Formula	Space group	Case	Theory	Computed band gap [eV]
monoclinic Br1 Ga2 I1	C2/m	-0.8% isotropic strain within the (001) plane	rev-vdW-DF2	0.40